First-principles data

vacant O site near the interface of orthorhombic-phase Hf0.5Zr0.5O2(100) on amorphous SiO2, 1.8 Å from interface 2, on the orthorhombic Hf0.5Zr0.5O2 side
functional: hybrid DFT (HSE06)
remark: one site in one model; this method missed its lab check
Et − EV (+2/+1, o-Hf0.5Zr0.5O2): 3.79 eV
Et − EV (+1/0, o-Hf0.5Zr0.5O2): 4.03 eV
Et − EV (0/-2, o-Hf0.5Zr0.5O2): 4.96 eV